monoclinic VCo2NiSi2 (space group P21/m), +1% uniaxial strain along [001], other dimensions held by PET-OMat-S (machine-learned potential) -> energy relative to the unstrained cell 1.209 meV/atom, uniaxial stress, positive in tension 3.336 GPa